HSE06 run on HfTa2N (P4/nmm) finished: theoretical bandgap energy = 0.0 eV
r2SCAN run on SrAg₂Te₂ (P3̄m1), (112̄0) slab, 6.9 Å thick film finished: valence band maximum below the vacuum level = 4.5 eV
r2SCAN run on HgZn4S2Te3 (R3m), (11-20) surface, 4.1 Å film finished: valence band maximum below the vacuum level = 5.8 eV
HSE06 run on MgZnSi₂P₄ (I4̄) finished: cell volume per atom = 20 Å^3/atom
PBEsol run on Mg₃Cu₈In (Cm), Li incorporated on the Cu sublattice (Li_Cu) (site 1 of 4), 1 out of 24 finished: ΔE_sub = 0.0 eV
PBEsol run on BaAlSnH (P3m1) finished: lowest optical phonon frequency at Γ (imaginary shown as negative) = 101.5 cm⁻¹
vdW-DF3-opt2 run on AgPbSeF (P4/nmm) finished: theoretical Eg^dir = 1.488 eV
HSE06 run on Ca₅Pd₄Ag (P4/mmm), (110) slab, 9.9 Å thick film finished: work function = 2.9 eV
BEEF-vdW run on dihafnium nitride (Pnnm), (001) slab, 8.0 Å thick film (remark: doubtful: it includes the strain energy of another functional's geometry) finished: surface energy per unit area = 2.4 J/m^2
v2-sregTM run on Ta₄Nb₃V (P4/mmm) finished: D(E) averaged from about 0.4 eV below to about 0.4 eV above EF = 1.431 states/eV per atom
LDA run on 2H-elemental silicon, (101̄1) slab, slab thickness 10.3 Å, H-passivated finished: electron affinity = 4.0 eV
PBEsol run on GeO2 (Pna21), (010) surface, 7.2 Å film finished: valence band maximum below the vacuum level = 7.9 eV
vdW-DF3-opt1 run on BaGeOsO₆ (P312), (112̄0) slab, 5.2 Å thick film finished: electron affinity = 3.9 eV
MS-B86bl run on NbCuTe2 (P21/m) (remark: doubtful: it includes the strain energy of another functional's geometry) finished: E_form = -0.3 eV atom⁻¹
PBEsol+DMFT run on K2RuBr6 (Fm-3m), Cl substituting for Br, 1 in 24 finished: maximum long-time d-shell magnetic moment in the paramagnetic phase = 1.775 Bohr magnetons, maximum equal-time d-shell moment = 2.161 Bohr magnetons
HSE06 run on ordered Cd₀.₅Hg₀.₅Se (Cm), (010) slab, 4.3 Å thick film finished: theoretical bandgap energy = 2.3 eV
PBEsol run on ScZn₂Ga (P4/mmm), Ge incorporated on the Ga sublattice (Ge_Ga), 12.5% Ge doping finished: D(E) averaged from about 0.4 eV below to about 0.4 eV above EF = 0.507 states/eV per atom
r2SCAN run on Zr₂Pt₄S₆AsSe₅ (P3m1), intermediate pair configuration (remark: doubtful: it includes the strain energy of another functional's geometry) finished: E_int of the pair (< 0 for attraction) = -0.224 eV
PBEsol+DMFT run on HfZr₄TiN₆ (Pm) finished: maximum long-time d-shell magnetic moment in the paramagnetic phase = 0.124 Bohr magnetons, maximum equal-time d-shell moment = 1.415 Bohr magnetons
HSE12 run on Nb3CrAl2C2 (P3m1) finished: D(E) averaged from about 0.4 eV below to about 0.4 eV above EF = 0.269 states/eV per atom
HISS run on Y₃NbRu₄ (P4/mmm) finished: D(E) averaged from about 0.4 eV below to about 0.4 eV above EF = 0.306 states/eV per atom
r2SCAN run on CaLa₃Pt₈ (Cm) finished: unit-cell edge length a = 9.530 Å, unit-cell edge length b = 5.502 Å, c-axis lattice parameter = 9.535 Å
r2SCAN run on Y₂CuGa (P4/mmm), Sn incorporated on the Ga sublattice (Sn_Ga), 1 out of 8 finished: D(E) averaged from about 0.4 eV below to about 0.4 eV above EF = 0.604 states/eV per atom
PBEsol run on rock-salt plutonium antimonide, (110) slab, 10.9 Å thick film finished: D(E) averaged from about 0.2 eV below to about 0.2 eV above EF = 4.858 states/eV per atom, spin polarization near EF = 95.02 %, max. atomic spin moment ms = 5.275 Bohr magnetons
AM05 run on Rh3NiAl6 (P3m1), neutral Rh vacancy (site 2 of 3), 30-atom cell, from the pure elements (remark: doubtful: it includes the strain energy of another functional's geometry) finished: formation enthalpy = 2.3 eV
DD-r2SCANH run on InGaAlAs₃ (C2) finished: theoretical largest gap near EF = 1.492 eV, theoretical E_gap (HOMO-LUMO) = 1.492 eV
r2SCAN run on Ir2PdZn4 (I4/mmm) finished: unit-cell edge length a = 5.956 Å, c-axis lattice parameter = 5.922 Å
HSE06 run on CoAsO₄ (Pnc2), neutral Co vacancy defect (Vac_Co), 48 atoms/cell (remark: doubtful) finished: theoretical largest gap near EF = 1.982 eV
GAM run on Ruddlesden-Popper distrontium titanate, Ta incorporated on the Ti sublattice (Ta_Ti), 1 out of 9 (remark: doubtful: it includes the strain energy of another functional's geometry) finished: ΔE_sub = 0.7 eV
r2SCAN run on ilmenite-type LN (R3̄), Sn incorporated on the Nb sublattice (Sn_Nb), 1 out of 8 finished: net magnetic moment of the simulation cell (spin only) = 1 Bohr magnetons, max. atomic spin moment ms = 0.223 Bohr magnetons
v2-sregTM run on BaEr₂NiO₅ (Immm) finished: net magnetization = 0.9 μB/atom
SOGGA run on inverse Heusler Fe₂CoAl, Ge incorporated on the Al sublattice (Ge_Al), 1 out of 8 (remark: doubtful: it includes the strain energy of another functional's geometry) finished: ΔE_sub = -0.1 eV